With r²SCAN, we obtain for Co substituting for Si at the (112)[1-10] Σ3 symmetric tilt grain boundary in fluorite-type CoSi2 (substitutional at Si, d = 2.1 Å from the GB plane, antisite coverage 1 per 1.04 nm²) (remark: not checked against measurements) a segregation energy from a substitutional site in bulk CoSi2 (negative if bound) of -0.28 eV.